Task: estimate the RPBE on r2SCAN geometries result for substitutional bismuth on an ruthenium site in a-Ru50Ta50 (avg. over sites) (remark: not checked against measurements; a learned potential made the glass; some hops differ from the host atom's; only 1 site gave a value; sites were chosen for an easy hop of the host's atom).
Answer: dopant–vacancy pair binding energy, adjacent Ru vacancy, positive if attractive 0.41 eV

Q: What does RPBE on r2SCAN geometries give for Y on Ru's site in amorphous Ru50Zr50 (mean over sites) (remark: not checked against measurements; a learned potential made the glass; some hops differ from the host atom's; only 2 sites gave a value; sites were chosen for an easy hop of the host's atom)?
A: The dopant–vacancy pair binding energy, adjacent Ru vacancy, positive if attractive is -0.01 eV.

Q: What does DFT-r2SCAN give for substitutional rhenium on an ruthenium site in a-Ru50Ti50 (avg. over sites) (remark: not checked against measurements; a learned potential made the glass; sites were chosen for an easy hop of the host's atom)?
A: The dopant–vacancy pair binding energy, adjacent Ru vacancy, positive if attractive is -0.03 eV and the vacancy exchange barrier with a neighboring Ru vacancy is 0.72 eV.

Task: estimate the PBEsol on r2SCAN geometries result for substitutional tantalum on an ruthenium site in a-Ru70Ta30 (avg. over sites) (remark: not checked against measurements; a learned potential made the glass; only 1 site gave a value; sites were chosen for an easy hop of the host's atom).
Answer: dopant–vacancy pair binding energy, adjacent Ru vacancy, positive if attractive 0.18 eV and vacancy exchange barrier with a neighboring Ru vacancy 0.36 eV

Q: What does DFT-r2SCAN give for substitutional platinum on an ruthenium site in a-Ru46W28N26 (avg. over sites) (remark: not checked against measurements; a learned potential made the glass; only 1 site gave a value; sites were chosen for an easy hop of the host's atom)?
A: The dopant–vacancy pair binding energy, adjacent Ru vacancy, positive if attractive is 0.12 eV.

Q: What does DFT-r2SCAN give for Bi on Ru's site in amorphous Ru80P20 (mean over sites) (remark: not checked against measurements; a learned potential made the glass; some hops differ from the host atom's; sites were chosen for an easy hop of the host's atom)?
A: The dopant–vacancy pair binding energy, adjacent Ru vacancy, positive if attractive is 0.93 eV.